## CeRhSb in Pnma
r²SCAN results
density: 8.95 g/cm³
energy above competing phases: -34 meV/atom
cohesive energy: 5.07 eV/atom
states at Fermi level: 0.98 per eV per atom

## kilchoanite (Ca<sub>3</sub>Si<sub>2</sub>O<sub>7</sub>)
r²SCAN results
density: 3.00 g/cm³
energy above competing phases: 1 meV/atom
cohesive energy: 6.26 eV/atom
observed: density = 2.992 g/cm³ (kilchoanite)